amorphous SiO2 functionalized with Si-CH3 at 4.1 groups per nm², etch step (*O)3Si(CH3) + HCl(g) → (*O)2SiCl(CH3) + *OH (HCl breaking the Si-O back bond), at the Si that starts bonded to O at 1.61, O at 1.64, O at 1.66 and C at 1.84 Å, whose 1.66 Å bond breaks, 1.45 nm² cell / r2SCAN+rVV10 (remark: one patch of a glass that a learned potential made; one site of one small amorphous model) / highest occupied level of the slab (before the step, relative to vacuum) -7.25 eV / lowest unoccupied level of the slab (before the step, relative to vacuum) -1.11 eV / change in the cell's outward dipole (at the transition state, from the surface before the step) -0.30 e Å
OH- and H-passivated Si(100)-2×1 with one of each per dimer, lined up on opposite sides of the dimer row, reaction O-H* + SiCl4 → O-SiCl3* + HCl (first ligand exchange), 1.18 nm² cell / r2SCAN+rVV10 (remark: its k-points omit Γ, so the gap may be too wide) / highest occupied level of the slab (before the step, relative to vacuum) -4.94 eV / lowest unoccupied level of the slab (before the step, relative to vacuum) -3.39 eV / highest occupied level of the slab (after the step, with any gaseous product gone, relative to vacuum) -5.14 eV